Simulation summary

* triclinic PdTe<sub>2</sub>Br<sub>6</sub> in P-1, under 6 GPa pressure: MS-B86bl m<sub>e</sub>* 0.47 m0
* triclinic C<sub>7</sub>H<sub>6</sub>N<sub>4</sub>Se<sub>3</sub> in P-1: AK13 (remark: doubtful) m<sub>e</sub>* 3.96 m0
* hexagonal cesium manganese bromide in P6<sub>3</sub>/mmc, +1% (0001) biaxial strain: PBEsol+U (remark: not the ground state) m<sub>e</sub>* 1.36 m0
* trigonal CsLiZrF<sub>6</sub> in P312, -1.5% (0001) biaxial strain: HSE06 (remark: doubtful) m<sub>e</sub>* 0.64 m0
* rhombohedral Pb<sub>4</sub>CdS<sub>2</sub>Se<sub>3</sub> in R-3m, fixed Pb<sub>4</sub>MgS<sub>2</sub>Se<sub>3</sub> cell: PBEsol (remark: doubtful: the gap is so narrow that the bands may be inverted) m<sub>e</sub>* 0.12 m0
* monoclinic arsenic pentachloride in P2<sub>1</sub>/c: r2SCAN+D3(BJ) m<sub>e</sub>* 1.20 m0
* orthorhombic SiCl<sub>2</sub>F<sub>3</sub>I in Cmce, under 2 GPa pressure: N12 m<sub>e</sub>* 1.58 m0
* Li3YAs2 in P-3m1, on the lattice of Li3AcAs2: r2SCAN+SOC m<sub>e</sub>* 0.42 m0
* monoclinic Sr<sub>2</sub>AuBiO<sub>6</sub> in C2/m: SCAN m<sub>e</sub>* 0.67 m0
* monoclinic sodium hydrogen selenide in C2/m: r2SCAN+D3(BJ) m<sub>e</sub>* 0.35 m0
* orthorhombic NiTeMoO<sub>6</sub> in P2<sub>1</sub>2<sub>1</sub>2: rVV10 (remark: not the ground state; doubtful) m<sub>e</sub>* 4.91 m0
* tetragonal Au<sub>2</sub>CdSiTe<sub>4</sub> in I-42m: HSE12s m<sub>e</sub>* 0.05 m0
* orthorhombic K<sub>2</sub>TlPO<sub>4</sub> in Imm2: r²SCAN (remark: doubtful) m<sub>e</sub>* 1.12 m0
* trigonal GaAl<sub>5</sub>P<sub>5</sub>N in P3m1: r²SCAN m<sub>e</sub>* 0.31 m0
* cubic SiC<sub>2</sub>N<sub>4</sub> in Pn-3m, (001) plane strained biaxially by +3%, remaining dimensions unchanged: WC (remark: doubtful) m<sub>e</sub>* 1.21 m0
* RbNaZnS2 in C2/c: AM05 m<sub>e</sub>* 0.26 m0
* C4O2S4 in P21/c, at 1 GPa: rVV10 m<sub>e</sub>* 3.40 m0
* rhombohedral MgHgSn<sub>2</sub>O<sub>6</sub> in R3: r²SCAN m<sub>e</sub>* 0.23 m0
* rhombohedral Cs<sub>3</sub>MoO<sub>3</sub>F<sub>3</sub> in R3: AM05 m<sub>e</sub>* 2.68 m0
* tetragonal Pb<sub>5</sub>S<sub>2</sub>SeTe<sub>2</sub> in I4mm, +3% (110) biaxial strain: AK13 m<sub>e</sub>* 0.48 m0
* rhombohedral Mg<sub>2</sub>YSbO<sub>6</sub> in R3: TASK m<sub>e</sub>* 0.62 m0
* triclinic Ag<sub>3</sub>AuO<sub>6</sub> in P1: PBEsol+D3(BJ) m<sub>e</sub>* 0.91 m0
* monoclinic Hf<sub>2</sub>PtS<sub>2</sub>Se<sub>4</sub> in Cm, uniaxial [001] strain of -1%: HSE06+D3(BJ) m<sub>e</sub>* 1.27 m0
* orthorhombic carbon dioxide in Pbcn: TASK (remark: doubtful) m<sub>e</sub>* 3.89 m0
* hexagonal PbCdSe<sub>2</sub> in P6<sub>3</sub>mc, uniaxial [11-20] strain of -3%: r²SCAN m<sub>e</sub>* 0.29 m0
* triclinic C<sub>14</sub>H<sub>4</sub>S<sub>12</sub> in P-1, (001) plane strained biaxially by -3%, remaining dimensions unchanged: rVV10 m<sub>e</sub>* 2.21 m0
* C18H14O2Te2 in P-1: r2SCAN+D3(BJ) m<sub>e</sub>* 0.65 m0
* cubic Al<sub>2</sub>Si<sub>2</sub>O<sub>7</sub> in Fd-3m, fixed Sc<sub>2</sub>Si<sub>2</sub>O<sub>7</sub> cell: rSCAN m<sub>e</sub>* 0.35 m0
* tetragonal Mg<sub>3</sub>Hg<sub>2</sub>Se<sub>5</sub> in I-4m2: HSE06 m<sub>e</sub>* 0.15 m0
* trigonal Na<sub>2</sub>PtC<sub>6</sub>N<sub>6</sub> in P-31m, (0001) plane strained biaxially by +1.5%, remaining dimensions unchanged: mTASK (remark: doubtful) m<sub>e</sub>* 4.93 m0
* trigonal silicon carbide in P3m1, +2.25% [11-20]/[0001] shear strain: r²SCAN m<sub>e</sub>* 0.35 m0; vs expt.: unstrained SiC (α, wurtzite, P63mc): electron mass 0.6 m_e
* GaAl4As2Sb3 in I-4m2, -1.5% biaxial strain in the (001) plane: PBEsol m<sub>e</sub>* 0.18 m0